First-principles data

According to HSE06, BiGaSO6 (P312) (remark: doubtful: two programs disagree under PBEsol) has a formation energy of -1.24 eV/atom.

At the PET-OMat-S (machine-learned potential) level, ordered Zn2PdGa0.5Al0.5 (P-6m2) shows a formation energy of -0.37 eV/atom.

According to HSE06, PbSnCdSe3 (I4mm) has a formation energy of -0.52 eV/atom.

At the HSE06 level, Nb6Cr5Ni (Immm) shows a formation energy of 0.41 eV/atom.